Computed values

According to RPBE//rev-vdW-DF2, dissociation of adsorbed SiF2I2 into SiF2I* and I* on Si-terminated t-MoSi2(112) (tetragonal) (remark: the reactant is unbound in this method, so this means little) has an activation energy from the adsorbed reactant of 0.36 eV.
At the RPBE//rev-vdW-DF2 level, *CH3 decomposition to *CH2 + *H over Mo(110) already covered by 7.1 CH3/nm² (1.12 nm² cell) shows an activation energy from the adsorbed reactant of 0.63 eV and a difference in gas-referenced transition-state energy between the covered and clean surfaces (covered − clean) of 0.93 eV.
According to rev-vdW-DF2, the reaction H2* → 2 H* on Rh(111) (remark: this method missed its lab check; it probably has a faster way to split) has an activation energy from the adsorbed reactant of 0.02 eV and a TS energy vs. gas-phase reactant of -0.45 eV.
According to RPBE//rev-vdW-DF2, the cleavage of cyclo[C(CH2CH3)(SiH2)CHCHCHCH]* into (EtCp)* and SiH2* on the Ru/Si-terminated (110) facet of RuSi (structure type CsCl) has an activation energy from the adsorbed reactant of 0.71 eV.
According to RPBE//rev-vdW-DF2, the bond scission of adsorbed NHNH that gives NHN* and H* on ruthenium (0001) has an activation energy from the adsorbed reactant of 1.03 eV and a TS energy vs. gas-phase reactant of -0.61 eV.
According to rev-vdW-DF2, the reaction cyclo[CH2CH2CH2CH2CH]* → cyclo[CH2CH2CH2CHCH]* + H* on N/Ti-terminated TiN(100) (remark: this method missed its lab check) has an activation energy from the adsorbed reactant of 1.06 eV.
According to rev-vdW-DF2, the reaction Ni(tmeda)Cl2* → Ni(CH3N(CH2)CH2CH2N(CH3)CH3)Cl2* + H* on Ni/Si-terminated NiSi(111) precovered with 2.6 Si per nm² (1.54 nm² cell, tmeda: tetramethylethylenediamine) (remark: this method missed its lab check on clean surfaces' barriers; an adsorbed state may be short-lived) has an activation energy from the adsorbed reactant of 1.97 eV.
According to RPBE//rev-vdW-DF2, the reaction SiH3OC(CH3)(CHC(CH3)(O))* → SiH2OC(CH3)(CHC(CH3)(O))* + H* on Ir(211) (remark: a lower, chelated state may have been missed; it probably has a faster way to split; the saddle is mainly another motion than the bond's breaking) has an activation energy from the adsorbed reactant of 0.35 eV.
According to optB88-vdW//rev-vdW-DF2, the reaction Al(CH3)* → Al* + CH3* on Al-terminated θ-CuAl2(001) (remark: the same calculation in rev-vdW-DF2 missed its lab check) has an activation energy from the adsorbed reactant of 0.31 eV.
At the r²SCAN+rVV10//rev-vdW-DF2 level, the RhH(PF3)4* → RhH(PF3)3* + PF3* step on Si-terminated RhSi(011), MnP prototype, with b < a < c (remark: the same calculation in rev-vdW-DF2 missed its lab check) shows an activation energy from the adsorbed reactant of 0.43 eV and a TS energy vs. gas-phase reactant of -0.36 eV.
At the RPBE//rev-vdW-DF2 level, the reaction CoCp(CO)2* → CoCp(CO)* + CO* on Si-terminated CoSi2(111) shows an activation energy from the adsorbed reactant of 1.04 eV and a TS energy vs. gas-phase reactant of 1.09 eV.
At the r²SCAN+rVV10//rev-vdW-DF2 level, Al(N(CH3)2)3* → Al(N(CH3)2)2* + N(CH3)2* on the Al/Sc-terminated Al3Sc(111) surface (remark: the same calculation in rev-vdW-DF2 missed its lab check) shows an activation energy from the adsorbed reactant of 0.51 eV and a TS energy vs. gas-phase reactant of -1.62 eV.
At the optB88-vdW//rev-vdW-DF2 level, AlHCl* → AlCl* + H* on Al/Ir-terminated IrAl(110) (remark: the same calculation in rev-vdW-DF2 missed its lab check; a bond is so stretched that an adsorbate may be little more than its pieces) shows an activation energy from the adsorbed reactant of 0.14 eV.
At the r²SCAN+rVV10//rev-vdW-DF2 level, the bond scission of adsorbed CH3C(CH)OH that gives CH3C(CH)O* and H* on copper (111) (remark: the same calculation in rev-vdW-DF2 missed its lab check) shows an activation energy from the adsorbed reactant of 0.76 eV.
At the RPBE//rev-vdW-DF2 level, the reaction CHNH* → CH* + NH* on Si/Ti-terminated C54-TiSi2(131) (axes a < b < c) shows an activation energy from the adsorbed reactant of 1.28 eV.
According to RPBE//rev-vdW-DF2, TiI3* → TiI2* + I* on Si/Ti-terminated Ti5Si3(0001) (remark: its magnetic state may differ from rev-vdW-DF2's; the saddle is mainly another motion than the bond's breaking) has an activation energy from the adsorbed reactant of 0.08 eV.